Computed values

[r2SCAN+rVV10] YCuTe2 (P-3m1): volume per atom = 28 A^3/atom
[HSE06, as a correction to r2SCAN+rVV10] (H3O)3Cd3(HCl)3I6ClF2(001) slab (Cm, monoclinic) (remark: from the mean of two unlike faces): HSE06 ionization potential = 6.79 eV, electron affinity χ of the lowest-energy surface calculated with HSE06 = 3.52 eV
[HSE06] Hf3N4 (I-43d): calculated lowest direct bandgap = 2.99 eV, crystal density = 9.11 g/cm3; vs lab value: Hf3N4 (cubic (c-Hf3N4), I-43d): band gap 1.8 eV, density 13.06 g/cm³
[HSE06, as a correction to r2SCAN+rVV10] Cu2Ga2Te3Se (C2), (11-1) surface, against: TiO2: HSE06 ionization potential = 5.25 eV, electron affinity χ calculated with HSE06 = 3.92 eV